Simulation summary

| Compound | Symmetry | Case | Theory | Remark | Result |
|---|---|---|---|---|---|
| cubic yttrium oxide | - | defect pair of Si at the Y position and N at the O position | HSE06 | - | pair binding energy (positive = bound) for E_F at midgap 0.94 eV; pair binding energy (positive = bound) for neutral pair from neutral constituents 3.46 eV |
| moganite (SiO2) | C2/c | B on Si's site, site 8f at 0.17 0.25 0.15 | HSE06 | further charges may be stable | acceptor ionization energy (0/−1) 1.77 eV; trap depth E_c − E_t (0/−1) 6.01 eV |
| Fe3 S1 | I-4 | - | r2SCAN | - | first-neighbor distance r(Fe–S) 2.31 Å |
| Cu2 Hg1 Se4 Sn1 | Pmn21 | (100) facet, terminated by half a plane of Cu2Se2 over HgSnSe2, Cu2Se2 and HgSnSe2 | r2SCAN+rVV10 | - | direction-averaged surface stress (tensile positive) 0.4 N/m |
| V3Si0.25Ga0.75 | Pm-3n | random alloy | r2SCAN | - | volume per atom 13.5 Å³/atom |
| Dy1 O2 Rb1 | R-3m | antisite Rb on the Dy sublattice | r2SCAN with HSE06 band edges | further charges may be stable | non-4f unpaired-electron count for net charge -1 1; non-4f unpaired-electron count for net charge -2 0.00 |
| Ag4 Ba3 Cu2 | C2/m | (100) facet, terminated by half a plane of Ba over Ag | r2SCAN | - | direction-averaged surface stress (tensile positive) 0.3 N/m |
| IGZO (InGaZnO4) | P2/m | defect pair of an O vacancy and Si at the Ga position, alloy in an ordered configuration | HSE06 | - | metastable trap level E_t − E_v (+3/+2) 2.68 eV; metastable trap depth E_c − E_t (+3/+2) 0.30 eV; metastable trap level E_t − E_v (+2/+1) 1.82 eV; metastable trap depth E_c − E_t (+2/+1) 1.16 eV |
| La2(HPO3)3·H2O | C2/c | (100) surface, ending in HO over H, from the bulk band edges | r2SCAN | - | ionisation energy 7.79 eV |
| Al1 In1 S4 Tl2 | Pmn21 | - | r2SCAN+rVV10 | - | volume per atom 27.8 Å³/atom |
| B6 Ba7 O18 Sn1 | R-3 | (10-11) facet, terminated by BO over BaO2 and, on the other side, terminated by Ba over 2 O | r2SCAN | - | surface energy γ̄ (mean of top and bottom surfaces) 0.78 J/m2; energy of filled surface states above the top of the valence band 0.53 eV; average tensile surface stress (τ_11 + τ_22)/2 0.2 N/m |
| Zr(Te0.2405S0.7595)2 | P-3m1 | disordered solid solution | r2SCAN+rVV10 | - | volume per atom 25.6 Å³/atom |
| LaB | Cmcm | - | r2SCAN+rVV10 | - | layer thickness z_max − z_min from atomic coordinates 3.49 Å; centre-to-centre layer separation in the crystal 7.38 Å; shortest interlayer contact distance d_min 4.54 Å |
| GeAs4Te7 | P-3m1 | (0001) surface, ending in Te over As, Te and Ge, from the bulk band edges | r2SCAN+rVV10 | - | CBM depth below vacuum 4.34 eV |
| strontium tungstate (SrWO4) | P4/nbm | F at the O position | r2SCAN with HSE06 band edges | further charges may be stable | trap level E_t − E_v (+1/0) 4.17 eV; donor ionization energy (+1/0) 1.17 eV |
| α-PbO2-type magnesium fluoride | - | (001) facet, terminated by F over Mg, from the bulk band edges | r2SCAN | - | ionisation energy 9.80 eV |
| HfZrO4 | Pc | La on Hf's site next to La on Hf's site, an ordered alloy | PBE0 | the host may rearrange around La_Hf–La_Hf(+2); La_Hf–La_Hf can rearrange into a lower defect | metastable trap level E_t − E_v (+2/+1) 0.92 eV |
| α-alumina | R-3c | defect pair of Zr at the Al position and N at the O position | HSE06 | N_O–Zr_Al(+4) may not be converged; the host may rearrange around N_O–Zr_Al(+4) | pair binding energy (positive = bound) for N_O^+3 + Zr_Al^+1 -> (N_O–Zr_Al)^+4 -0.41 eV |
| double perovskite Ca2CoReO6 | - | - | r2SCAN | - | net magnetization 0.00 μB/atom |
| wurtzite aluminum nitride | - | defect pair of an Al vacancy and Zr at the Al position | HSE06 | another spin is within 0.1 eV | total magnetisation (charge state +2) 2 μ_B; total magnetisation (charge state +1) 3 μ_B |
| Be1 Cu2 Ge1 Te4 | I-4 | (103) facet, terminated by Te over Cu, Te and Ge and, on the other side, terminated by Cu over Te | r2SCAN+rVV10 | - | surface energy γ̄ (mean of top and bottom surfaces) 0.72 J/m2; average tensile surface stress (τ_11 + τ_22)/2 1.1 N/m |
| SrLa3MgAlO8 | Amm2 | (110) surface, ending in SrLa3MgAlO8 over SrLa3MgAlO8 | r2SCAN | - | surface energy per unit area 1.22 J/m2 |
| C1 Fe2 La2 Si2 | C2/m | (20-1) facet, terminated by Si over Fe | r2SCAN | - | surface energy per unit area 1.46 J/m2 |
| Mn0.75Fe0.25Sn2 | I4/mcm | random alloy | r2SCAN | - | E_mix 4.8 meV atom⁻¹; regular-solution interaction parameter 0.078 eV per shared site; spin magnetisation per atom 0.00 μB/atom; calculated density 7.84 g cm⁻³; relative volume of mixing ΔV_mix/V_Vegard 0.2 % |
| Ba5Ta4O15 | P-3m1 | F on O's site, site 6i at 0.16 0.84 0.39, in the growth that favours it most | r2SCAN with HSE06 band edges | further charges may be stable | formation energy with the Fermi level at midgap -1.28 eV |
| Bi1 Si1 Te3 | P-31m | neutral Si vacancy, silicon-rich environment | r2SCAN+rVV10 | - | E_f 1.90 eV |
| Er2MgSe4 | Fd-3m | interstitial Mg | HSE06 | further charges may be stable; 4f levels left out | trap level E_t − E_v (+2/+1) 2.04 eV; trap depth E_c − E_t (+2/+1) 0.14 eV; trap level E_t − E_v (+1/0) 2.15 eV; donor ionization energy (+1/0) 0.03 eV |
| chromium silicon telluride (CrSiTe3) | R-3 | - | r2SCAN+rVV10 | - | volume per atom 27.9 Å³/atom |
| monoclinic hafnium oxide | - | Mo interstitial | DD-RSH-CAM | further charges may be stable | 0–0 transition energy for hole capture starting from charge state +2 3.48 eV; reorganization energy for hole capture by the q = +2 defect 1.31 eV; average phonon energy ⟨ħω⟩ for hole trapping at a defect of charge +2 59 meV; classical energy barrier for hole capture by multiphonon emission at charge +2 0.90 eV; luminescence peak if a centre of charge +2 captures a hole radiatively 2.17 eV; PL band width W(300 K) for hole capture by the +2 state 0.72 eV |
| Al2 P2 Se6 | R3 | - | r2SCAN+rVV10 | - | distance to the convex hull 86 meV atom⁻¹; E_coh 3.54 eV per atom; calculated density 4.30 g cm⁻³ |
| BaFe2(PO4)2 | P1 | (001) surface, ending in half a plane of Ba over O, P and 3 O, from the bulk band edges | HSE06 | - | ionisation energy 3.83 eV |
| gallium fluoride (GaF3) | R-3c | (01-12) facet, terminated by half a plane of F over F and Ga | r2SCAN | - | vertical relaxation of surface fluorine (negative towards the centre of the slab) 0.00 Å |